Calculated properties

With TASK, we obtain for oxygen vacancy with incorporated hydrogen near the interface between amorphous HfO2 and the amorphous SiO2 beneath it (2.7 Å into the amorphous HfO2 from interface 1) (remark: one site in one model; a metastable level in HSE06; the glass itself may hold the carrier; the passivant doesn't stay bonded at the defect; the same calculation in HSE06 missed its lab check) a transition level above valence band of amorphous HfO2 (+2/+1) of 0.66 eV.
Calculations on O_i near the a-HfO2/a-Al2O3 interface (1.5 Å into the amorphous Al2O3 from interface 1, bonded to 2 O at charge +2, bonded to 2 Al + 1 Hf at charge -2) with DFT (r2SCAN) (remark: one site in one model; one charge is only metastable; the glass itself may hold the carrier; the same calculation in HSE06 missed its lab check) yield a transition level above valence band of amorphous HfO2 (+1/0) of -0.68 eV.